{"compound": "CuInHfSe2S", "space_group": "Cmcm", "method": "r²SCAN", "electron occupation of the 4p subshell per selenium atom": 4.6, "band center ε_4p − E_VBM of occupied Se states [eV]": -3.21, "electron occupation of the 3p subshell per sulfur atom": 4.7, "band center ε_3p − E_VBM of occupied S states [eV]": -4.14}
{"compound": "B2 CsCl", "method": "r2SCAN+rVV10", "electron occupation of the 5p subshell per cesium atom": 6.0, "band center ε_5p − E_VBM of occupied Cs states [eV]": -6.20, "electron occupation of the 3p subshell per chlorine atom": 5.8, "band center ε_3p − E_VBM of occupied Cl states [eV]": -0.48}
{"compound": "BaIn5", "space_group": "Cmmm", "method": "r²SCAN", "electron occupation of the 5p subshell per barium atom": 5.9, "occupied Ba 5p band center relative to the Fermi level [eV]": -13.67, "electron occupation of the 5s subshell per indium atom": 1.4, "occupied In 5s band center relative to the Fermi level [eV]": -4.67, "electron occupation of the 5p subshell per indium atom": 1.9, "occupied In 5p band center relative to the Fermi level [eV]": -2.73}
{"compound": "C25H24AgN8O3P", "space_group": "P1", "method": "r2SCAN+rVV10", "electron occupation of the 4d subshell per silver atom": 9.8, "band center ε_4d − E_VBM of occupied Ag states [eV]": -1.98, "electron occupation of the 2p subshell per carbon atom": 2.8, "band center ε_2p − E_VBM of occupied C states [eV]": -4.91, "electron occupation of the 3p subshell per phosphorus atom": 2.8, "band center ε_3p − E_VBM of occupied P states [eV]": -3.65}
{"compound": "YMn2AsN", "space_group": "Cmcm", "method": "r²SCAN", "electron occupation of the 4p subshell per arsenic atom": 4.1, "occupied As 4p band center relative to the Fermi level [eV]": -4.38, "electron occupation of the 2p subshell per nitrogen atom": 4.3, "occupied N 2p band center relative to the Fermi level [eV]": -4.56}
{"compound": "MgMn5Ti(PO4)6", "space_group": "P1", "method": "r2SCAN+U", "electron occupation of the 2p subshell per oxygen atom": 5.1, "band center ε_2p − E_VBM of occupied O states [eV]": -4.30}
{"compound": "CrCoRuSi", "space_group": "F-43m", "method": "r²SCAN", "electron occupation of the 3p subshell per silicon atom": 2.9, "occupied Si 3p band center relative to the Fermi level [eV]": -4.77}
{"compound": "Sc2AlGe2", "space_group": "Immm", "method": "r²SCAN", "electron occupation of the 3d subshell per scandium atom": 1.9, "occupied Sc 3d band center relative to the Fermi level [eV]": -1.65, "electron occupation of the 3p subshell per aluminum atom": 2.3, "occupied Al 3p band center relative to the Fermi level [eV]": -3.84, "electron occupation of the 4s subshell per germanium atom": 1.3, "occupied Ge 4s band center relative to the Fermi level [eV]": -8.98}